| Compound | Space group | Theory | Result |
|---|---|---|---|
| BaSrMgTaO6 | F-43m | HSE06 | size of the largest magnetic moment inside any oxygen atomic sphere 0.18 μ_B |
| Zr6PdZn | Pm-3 | r²SCAN | absorption cross section per unit volume of a small sphere in water from 400 to 700 nm 15 μm²/μm³; absorption cross section per unit volume of a small sphere in water from 700 to 1350 nm 3.3 μm²/μm³ |
| GaIn₄Ag₇ | C2/m, no. 12 | r²SCAN | absorption cross section per unit volume of a small sphere in water from 400 to 700 nm 11 μm²/μm³; absorption cross section per unit volume of a small sphere in water from 700 to 1350 nm 2.6 μm²/μm³ |
| Ni6Pt5Cu | Immm | r²SCAN | average volume per atom 12.8 A^3/atom |
| CuTa₄Ge | I422, no. 97 | r²SCAN | interband part of Im ε(ω) at a photon energy of 0.5 eV 47; interband part of Im ε(ω) at a photon energy of 0.75 eV 40; interband part of Im ε(ω) at a photon energy of 1 eV 29; interband part of Im ε(ω) at a photon energy of 1.25 eV 31; interband part of Im ε(ω) at a photon energy of 1.5 eV 26; interband part of Im ε(ω) at a photon energy of 2 eV 19 |
| LiK₂AsF₆ | Fm3̄m, no. 225 | r²SCAN | VB1–VB2 splitting 2.61 eV |
| InBaSi | P6₃/mmc, no. 194 | r²SCAN | number of electrons in occupied 3p states per Si atom 3.3; EF-referenced center of mass of the occupied Si 3p partial DOS -2.49 eV |
| Ca2PtSn3 | Cm | r²SCAN | dNN(Pt–Sn) 2.65 Å; dNN(Ca–Pt) 3.06 Å; dNN(Ca–Sn) 3.28 Å |
| Al₃Ho | Pm3̄m, no. 221 | r²SCAN | interband part of Im ε(ω) at a photon energy of 3 eV 21; interband part of Im ε(ω) at a photon energy of 5 eV 8.3 |
| PtY₂Si₂ | P4/mbm, no. 127 | r²SCAN | bulk resistivity times mean free path along the axis where the product is largest 52.5 ×10⁻¹⁶ Ω m² |
| CuUBaAs₃ | Cmcm, no. 63 | r2SCAN+rVV10 | number of electrons in occupied 5p states per Ba atom 6.0; normalized first moment of the occupied Ba 5p projected density of states about the VBM -13.31 eV; number of electrons in occupied 6d states per U atom 3.1; number of electrons in occupied 5f states per U atom 2.8; normalized first moment of the occupied U 5f projected density of states about the VBM -0.99 eV; number of electrons in occupied 3d states per Cu atom 9.7 |
| AgMg₂Gd | Fm3̄m, no. 225 | r²SCAN | Fermi-level DOS projected onto Gd 5d orbitals (per eV per Gd atom) 1.00; Fermi-level DOS projected onto Gd 4f orbitals (per eV per Gd atom) 0.021; Fermi-level DOS projected onto Ag 4d orbitals (per eV per Ag atom) 0.058 |